| Crystal | System | Theory | Remark | Result |
|---|---|---|---|---|
| amorphous HfO2 surface at a coverage of 6.7 OH per nm² | Hf atom (in Cl2Hf; bonded to 2 Cl, and to 4 O of the surface) of the adsorbed product of the step O-H* + O-HfCl3* → (O)2HfCl2* + HCl (earlier: HfCl4 binds at O-H and loses Cl as HCl), coverage 0.84 per nm² | HSE06 ΔSCF on r2SCAN+rVV10 geometries | its lab check passed, but had no case like this; one small patch, and a learned potential made the glass; the product may have lower forms; less sure for a transition metal in a compound | ΔEB(Hf 4f7/2) relative to the substrate line 0.52 eV |
| amorphous Al2O3 surface at a coverage of 7.2 OH per nm² | Hf atom (bonded to O and 11 C, and to O of the surface) of intact adsorbed Hf(MeCp)2Me(OMe), coverage 0.45 per nm² | HSE06 ΔSCF on r2SCAN+rVV10 geometries | not checked against measurements; one small patch, and a learned potential made the glass; the surface is metastable, as it has a lower form; a bond of the surface opens; less sure for a transition metal in a compound | core-level Hf 4f7/2 binding-energy shift (relative to Hf bonded to O and 11 C in gaseous Hf(MeCp)2Me(OMe)) -0.05 eV |